DFT results

MoNbTa (I4/mmm, No. 139) by optB88-vdW (remark: doubtful: it includes the strain energy of another functional's geometry) → ΔH_mix relative to TaMo2 (P4/mmm) and TaNb2 (P4/mmm) 13.76 meV per atom